DFT results

## SnPbTl₂F₆ [P4/mmm]
SevenNet-0 (machine-learned potential) results
volume: 21.8 Å^3/atom